Simulation summary

DFT-r2SCAN run on alpha-quartz SiO2 (P3221), P on O's site (remark: this charge state isn't settled) finished: local moment on the P atom (charge +4, in its PAW sphere) = 0.42 μB
DFT-r2SCAN run on MgZn3Se4 (magnesium zinc selenide) (P-43m), phosphorus-for-zinc substitution, ordered phase of the alloy finished: local moment on the P atom (charge 0, in its PAW sphere) = 0.32 μB